First-principles data

Compound	Space group	Functional	Mean atomic volume [Å³ per atom]
tetragonal La5 S1 Se4	I4/mmm	PET-OMAD-S (machine-learned potential)	26.7